First-principles data

crystal & symmetry & system & functional & total magnetic moment change ΔM upon vacancy formation [Bohr magnetons] \\
\hline
tetragonal Th$_{16}$CoNi$_{14}$CuN$_{32}$ & I4, tetragonal & neutral nitrogen vacancy & r²SCAN & 0.07 \\